Within TASK, Y3Au3Sb4 [I-43d] is found to have a TASK-calculated energy separation between the lowest direct gap and the fundamental gap of 0.09 eV.
Within TASK, ZnGeAs2 [Pm] is found to have a TASK-calculated energy separation between the lowest direct gap and the fundamental gap of 0.00 eV.
Rb2KAlF6 [Fm-3m] was studied in TASK, where its TASK-calculated energy separation between the lowest direct gap and the fundamental gap equals 0.00 eV.
LiAgB2S5 [C222_1] was studied in TASK, where its TASK-calculated energy separation between the lowest direct gap and the fundamental gap equals 0.06 eV.